A complex of a F atom occupying an O lattice site and an Al atom occupying a Hf lattice site in polar orthorhombic HfO2 (Pca21, orthorhombic) (charge -1, spin 1/2, on the O site with 3 Hf at a mean 2.10 Å, about C1 symmetry, nucleus: Hf with 7 O at 2.05 to 2.23 Å, 3.42 Å from the atom with the most spin) was studied in HSE06 hybrid DFT (remark: hardly checked against measurements for such a metal; this charge is never the stable one; the electron may be partly the host's own; the orbital term is left out, and may be large; the isotropic part lacks core polarization), where its ¹⁷⁷Hf A-tensor eigenvalue of smallest magnitude equals 30.8 MHz, its intermediate-magnitude principal value of the ¹⁷⁷Hf hyperfine tensor equals 33.1 MHz and its ¹⁷⁷Hf principal hyperfine coupling constant (largest in magnitude) equals 33.8 MHz.
Within HSE06 on r2SCAN geometries, an In atom (bonded to 6 O; 3.63 Å from the defect) at an O vacancy (charge 0; the missing O was bonded to 4 In; nearest metals In at 1.6 Å, In at 1.9 Å, In at 2.0 Å, In at 2.7 Å and In at 3.6 Å) in amorphous oxide with a metal composition of In:Ga:Zn = 4:1:1 (remark: such values missed their lab check, which had only other elements; a learned potential made the glass) is found to have an indium-115 quadrupolar coupling C_Q of -253 MHz.
The recoil ejection of F from the surface of Mo(110), with half a layer of O in threefold hollows (2×1), then modified (added F: 3.6 per nm²) (outermost F atom with 3 F-Mo bonds to the surface, recoil along the outward surface normal, 1.12 nm² cell, 0 K) was studied in r2SCAN molecular dynamics (remark: this method missed its lab check on differences between elements' cohesive energies), where its recoil energy threshold equals 5.13 eV and its ratio of threshold recoil energy to frozen-atom removal energy equals 1.04.
Within r2SCAN meta-GGA, an O atom (bonded to 3 Ga; 3.06 Å from the defect) at an O vacancy (charge +2; the missing O was bonded to 3 Ga; nearest metals Ga at 1.9 Å, Ga at 2.2 Å, Ga at 2.8 Å, Ga at 3.0 Å and Ga at 3.3 Å) in a-InGaO (In:Ga = 1:5) (remark: such values missed their lab check; a learned potential made the glass; includes a lasting rearrangement of the glass) is found to have a ¹⁷O quadrupole coupling C_Q (eQV_zz/h) of 4.91 MHz and a η_Q of 0.33.
Cr in an interstitial position in 2H-MoSe2 was studied in HSE06 hybrid DFT (remark: a lower state may be missing; this method missed its lab check), where its lowest stable charge state equals 0.00 e.
A complex of a S atom occupying an O lattice site and a Cu atom occupying a Zn lattice site in wurtzite ZnO (P63mc, hexagonal) (charge +1, spin 1, about Cs symmetry, nucleus: O with 4 Zn at 1.95 to 1.98 Å, 5.39 Å from the atom with the most spin) was studied in HSE06 hybrid DFT, where its oxygen-17 hyperfine interaction tensor eigenvalue closest to zero equals -0.80 MHz, its intermediate-magnitude principal value of the ¹⁷O hyperfine tensor equals -0.81 MHz, its ¹⁷O principal hyperfine coupling constant (largest in magnitude) equals -5.61 MHz and its core-polarization contribution to the ¹⁷O isotropic hyperfine coupling constant equals 1.30 MHz.
Within r2SCAN meta-GGA, Sn replacing W at the (112)[1-10] STGB in C11b WSi2 (one solute per 0.82 nm² of boundary area) (remark: not checked against measurements) is found to have a Rice-Wang strengthening energy per solute atom (positive = strengthening, negative = embrittling), solute in its most stable site on either fracture surface of -3.29 eV, a change in the Griffith work of interfacial separation due to the solute (most stable site on either fracture surface) of -0.64 J m⁻² and an energy to transfer the solute from a substitutional site in bulk WSi2 to its most stable site on either fracture surface of -5.85 eV.
Within HSE06 on r2SCAN geometries, β-Ga2O3 (C2/m) with Ta on 8.33% of the Ga sites (3.2×10²¹ cm⁻³) (periodic array of neutral dopants, site beside 6 O, at the undoped r2SCAN lattice, site symmetry m, no spin-orbit coupling) (remark: not checked against measurements) is found to have a calculated E_g (undoped host) of 4.151 eV.
SiH4 at Ni-terminated Ni2Si(100) (δ phase, b < a < c axis convention) precovered by 2.9 CH2CHCH2 per nm² (surface cell area 1.05 nm²) was studied in RPBE//rev-vdW-DF2 (remark: the same calculation in rev-vdW-DF2 missed its lab check on clean surfaces; the layer rearranges into a higher form than its reference, and a lower one may exist), where its surface binding energy of the adsorbate, E_b (negative if bound) equals -0.45 eV and its change in adsorption energy relative to the clean surface (positive = weaker binding) equals 0.65 eV.
Within rev-vdW-DF2, SiH3Cl adsorbed on Sc/Si-terminated ScSi(010) (axes c < a < b) (remark: this method missed its lab check on binding energies; some starts fell apart, so it may be short-lived) is found to have a ΔG_ads (harmonic approximation, 200 °C, 10 Pa) of -0.12 eV, a ΔG_ads (harmonic approximation, 300 °C, 10 Pa) of 0.13 eV and a ΔG_ads (harmonic approximation, 400 °C, 10 Pa) of 0.38 eV.
A surface Ga atom (bonded to 5 O, and to N of the adsorbate; 1.6 Å below the adsorbate-free surface's top heavy atom) beside the adsorbed product of the step O-H* + ZrCp(NMe2)3 → O-Zr(C5H5)(NMe2)2* + HNMe2 on hydroxylated β-Ga2O3(010) surface with 5.8 terminal and 5.8 bridging OH groups per nm² (adsorbate coverage of 0.73 per nm²) was studied in PBEsol ΔSCF on r2SCAN+rVV10 geometries (remark: its lab check passed, but had no case like this; its calibration, in a metal, may not carry over; the product may have lower forms), where its Ga 2p3/2 BE (vs. E_vac of the adsorbate-free surface, one-point calibration to experiment) equals 1121.96 eV.
Within ωB97X-D3(BJ), the reactant-side complex (gas-phase oxidative addition, MoI4 + N2H4 → Mo(NH2)2I4) (triplet state) is found to have an internuclear distance R(N-N) of the bond that undergoes scission of 1.45 Å, a Mayer bond order of the nitrogen–nitrogen bond that breaks during the reaction of 1.03, a molybdenum–nitrogen distance of the shorter bond formed during the reaction of 2.27 Å, a MBO of the shorter Mo–N bond formed by the reaction of 0.45, a r(Mo–N) for the longer of the bonds formed in the reaction of 3.27 Å and a Mo–N bond order (Mayer) for the longer of the bonds formed in the reaction of 0.03.
Within LAK on r2SCAN geometries, an H atom (neighbours Ga at 1.55 Å (which has 3 O); nearest O at 2.48 and 2.49 Å) at an O vacancy with one H 3.9 Å away (charge 0; as H on metal; the missing O was bonded to 2 Ga and 1 Zn; the metals nearest to the vacant site are Zn at 1.4 Å, Ga at 1.9 Å, Ga at 2.3 Å, Zn at 3.1 Å and Zn at 3.7 Å) in amorphous oxide with a metal composition of In:Ga:Zn = 1:3:2 (remark: a learned potential made the glass; this form is never the stable one in HSE06) is found to have a s-orbital spin population in the atom's PAW sphere of 0.000 electrons.
A complex of a vacancy on the Ga sublattice and a Be atom occupying a Ga lattice site in wurtzite GaN (P63mc, hexagonal) (total magnetic moment 2 μB for q = 0 and 3 μB for q = -1) was studied in DD-r2SCAN (remark: the same atoms are lower as another defect; may be a broken-symmetry spin state; the spin is unsure; the carrier's state changes on the way, so the curve is extrapolated; the carrier changes its orbital on the way; from an extrapolated curve; such barriers missed their lab check, and real ones can be far lower), where its classical electron capture barrier at charge 0 from the configuration coordinate diagram equals 1.84 eV.
a shorted capacitor of polar (Pca21) Hf0.5Zr0.5O2 (111) between Pt(111) electrodes (6 cation planes thick, ordered alloy, fcc Pt strained to fit the film, abrupt single-domain model, polarization counted from cubic fluorite, with Al in place of all the outermost cations and 1/2 O removed for each outermost cation at its top interface, polarized away from the top interface, at the interface that the polarization points toward) was studied in r2SCAN+rVV10 (remark: not checked against measurements; an electrode reconstructed), where its area-normalised count of contacts from film zirconium to electrode platinum equals 15.5 per nm², its closest Zr(film)···Pt(electrode) contact equals 2.86 Å and its average contact length d_avg from zirconium in the film to platinum in the electrode equals 3.32 Å.
Within binary-encounter-Bethe (BEB) theory on G0W0 levels//ωB97X-D3(BJ), gaseous BHF (name: fluorohydridoboron) (remark: not checked against measurements) is found to have a 10 eV total electron ionisation (EI) cross-section of 0.0541 Å², a 12 eV total electron ionisation (EI) cross-section of 0.213 Å², a 15 eV total electron ionisation (EI) cross-section of 0.422 Å², a 20 eV total electron ionisation (EI) cross-section of 0.958 Å², a 30 eV total electron ionisation (EI) cross-section of 2.03 Å² and a 50 eV total electron ionisation (EI) cross-section of 3.01 Å².